Calculated properties

When an InGa₅P₃As₃(101̄0) slab [P31m] (12.0 Å thick) is calculated with DFT (r2SCAN) (remark: doubtful: it includes the strain energy of another functional's geometry), the surface energy is 0.62 J/m^2.
When an In₃Ga₂P₃As₂(010) slab [Cm] (8.3 Å thick) is calculated with PET-MAD-S 1.6 (machine-learned potential), the surface energy is 0.65 J/m^2.
When a NbAsP(100) slab [C2/m] (7.9 Å thick) is calculated with PET-OMAD-S (machine-learned potential), the surface energy is 2.20 J/m^2.
When a Sc₃InN₄(010) slab [C2/m] (6.4 Å thick) is calculated with DFT (PBE) (remark: doubtful: it includes the strain energy of another functional's geometry), the surface energy is 2.16 J/m^2.
When a TiGeO₄(010) slab [Cmmm] (16.3 Å thick) is calculated with revPBE (remark: doubtful: it includes the strain energy of another functional's geometry), the surface energy is 0.68 J/m^2.
We ran DFT (PBEsol) on a Cd₂ZnSe₃(100) slab [I4̄m2] (4.3 Å thick) (remark: doubtful: it includes the strain energy of another functional's geometry) and found that its surface energy is 0.29 J/m^2.
We ran DFT (PBEsol) on an In₃P₂Sb(112̄0) slab [P3m1] (8.6 Å thick) and found that its surface energy is 0.49 J/m^2.
We ran rSCAN on the (111) surface of Cu [Fm-3m] (8.4 Å film) and found that its surface energy is 1.53 J/m^2. In experiments on Cu (Fm-3m), the mean surface energy is 1.72 J/m² (polycrystal).
We ran DFT (PBEsol) on a D019 MgCd₃(0001) slab (10.0 Å thick) and found that its surface energy is 0.55 J/m^2.
When a LaCu₂Si₂(100) slab [I4/mmm] (8.2 Å thick) is calculated with r2SCAN+rVV10 (remark: doubtful: it includes the strain energy of another functional's geometry), the surface energy is 1.75 J/m^2.
We ran DFT (PBE) on a Nb₂AsP(010) slab [Imm2] (6.8 Å thick) (remark: doubtful: it includes the strain energy of another functional's geometry) and found that its surface energy is 2.35 J/m^2.
When a Cr₂TiS₄(001) slab [C2/m] (10.6 Å thick) is calculated with r2SCAN+rVV10 (remark: doubtful: it includes the strain energy of another functional's geometry), the surface energy is 1.42 J/m^2.
When a NbIrSi(001) slab [Pnma] (10.9 Å thick) is calculated with revPBE (remark: doubtful: it includes the strain energy of another functional's geometry), the surface energy is 2.79 J/m^2.
We ran DFT (r2SCAN) on a rock salt HfN(001) slab (4.5 Å thick) (remark: doubtful: it includes the strain energy of another functional's geometry) and found that its surface energy is 1.66 J/m^2.
We ran DFT (PBE) on the (010) surface of TaNb2C3 [Immm] (9.0 Å film) and found that its surface energy is 1.47 J/m^2.
We ran PBEsol+D3(BJ) on a Mg₃ZnO₄(010) slab [C2/m] (7.5 Å thick) (remark: doubtful: it includes the strain energy of another functional's geometry) and found that its surface energy is 2.88 J/m^2.